First-principles data

AlGaTe3 [Cc] / HSE06 / theoretical minimum direct band gap: 1.442 eV
AlCu2Ag [P4/mmm, #123] / r²SCAN / V/N: 14 Å³/atom
zircon-type hafnium silicate / HSE06 / theoretical electronic band gap: 7.2 eV [experiment: HfSiO4 (amorphous): band gap 6.0 eV]
ordered SrMgSe0.5S1.5 [Pmm2, #25] / PET-OMat-S (machine-learned potential) / V/N: 24 Å³/atom
InBiZnS4 [Imma, #74] / r²SCAN (remark: without LO-TO splitting) / highest-frequency Γ mode without LO–TO splitting: 339 cm⁻¹
AlAgSTe [I2_12_12_1, #24] / PET-MAD-S 1.6 (machine-learned potential) / V/N: 26 Å³/atom
Cd5PbS6 [R3, #146], on the lattice of PbCd5Se6 / HSE06 / lowest zone-centre optic mode frequency (negative when imaginary): 45.47 cm⁻¹
KRbCsP [F-43m, #216] / PBEsol (remark: doubtful) / static dielectric constant: 26